According to r2SCAN+D3(BJ), Pt$_3$TeS$_2$Se$_3$ [Cm] (-3% [010] uniaxial strain, lateral dimensions fixed) has a lowest q = 0 optical phonon frequency ν$_{opt}$ (minus sign if imaginary) of 70.67 1/cm.

According to LDA, Al3As2Bi [Imm2] (on the lattice of Al3As2Sb) has a calculated E$_g$^dir of 0.624 eV.

At the PBEsol level, Rh$_5$Co [P4/mmm] (under 1.5 GPa) shows a volume strain ε$_V$ of -0.527 %.

At the HSE06+D3(BJ) level, PtPdSe4 [P-1] shows an electronic density of states near the Fermi level (within about 0.4 eV) of 0.230 states/eV per atom.

According to DD-r2SCANH, In$_4$SiGe$_3$O$_{14}$ [P1] has a calculated E$_g$ of 5.47 eV.

According to r2SCAN+D3(BJ), Sn$_3$SeS$_5$ [R3] has a crystal density of 4.657 g/cm³, an average nearest-neighbour interatomic distance of 2.581 Å, a length of lattice vector a of 6.384 Å, a lattice parameter c of 18.05 Å and an average Sn-site bond length (6 nearest neighbors) of 2.593 Å.

According to HSE12, RuPdP [F-43m] has an electronic density of states near the Fermi level (within about 0.2 eV) of 0.280 states/eV per atom and an average v$_F$ of 9.867 10⁵ m/s.

According to optB86b-vdW+U, NaTlFe2S4 [C2] has a magnetization M of 0.00 μB per atom.

According to PBEsol, SnZrICl$_5$ [P1] has a directionally averaged hole effective mass (harmonic mean) of 1.213 mₑ, a G$_H$ of 7.24 GPa, an isotropic Young's modulus in the Voigt–Reuss–Hill (VRH) scheme of 18.14 GPa, a largest normal-mode wavenumber at the simulation cell's Brillouin-zone center of 325.7 1/cm, a SnZrCl$_6$–SnZrI$_6$ mixing energy (R$\bar{3}$ endmembers as reference) of 4.731 meV per atom and a Hill-averaged Poisson ratio of 0.252.

At the r2SCAN level, YAuAgIn [F$\bar{4}$3m] shows an electronic density of states near the Fermi level (within about 0.2 eV) of 0.347 states/eV per atom, an average v$_F$ of 7.819 10⁵ m/s, a Drude ħω_p (rms average over x, y and z) of 5.232 eV and a ⟨ρλ⟩ (orientational average) of 14.69 10⁻¹⁶ Ω m².

At the vdW-DF level, La2Zr2O7 [C2/m] shows a calculated E$_g$^dir of 4.407 eV.

At the PBEsol level, HfTaTiSi$_6$ [P2] shows a Θ$_D$ (elastic) of 574.7 K.